DFT results

formula & space group & case & functional & result \\
\hline
La$_3$O$_6$Sc & No. 206 & temperature: 300 & Boltzmann equation in PET-MAD, on a structure that the potential relaxed and DFT didn't & wave-like tunneling fraction of κ$_L$ at 300 K from the Boltzmann transport equation with a machine learning potential 17.72 %; proportion of heat-carrying phonon scattering due to 4-phonon interactions at 300 K (Peierls-Boltzmann equation, machine-learning force field) 3.1 %; phonon mean free path at which the normalized cumulative κ$_L$ reaches 0.5 (BTE with an MLFF, T = 300 K) 40.4 nm; BTE-calculated a-axis lattice thermal conductivity κ$_L$ at T = 300 K using a machine learning potential (MLP) 3.12 W/m-K; lattice thermal conductivity along the b axis at 300 K from the Boltzmann transport equation with a machine-learning potential 3.12 W/m-K; lattice thermal conductivity along the c axis at 300 K (BTE, MLIP) 3.12 W/m-K \\
Mg$_3$O$_{12}$Si$_4$ & No. 9 & - & r2SCAN+rVV10 & maximum phonon frequency ω$_{max}$ at the Gamma point (no NAC) 1103 cm-1; phonon frequency ω of the strongest Raman-active mode with 700 < ω < 1400 cm⁻¹ 735 cm-1; Raman scattering efficiency of the strongest peak in the 700–1400 cm⁻¹ range 16.6 10⁻⁹ per cm and steradian; fraction of the full spectrum's integrated Raman intensity due to the strongest line from 700 to 1400 cm⁻¹ 19 %; Raman efficiency summed over all non-longitudinal modes between 700 and 1400 cm⁻¹ 25.6 10⁻⁹ per cm and steradian \\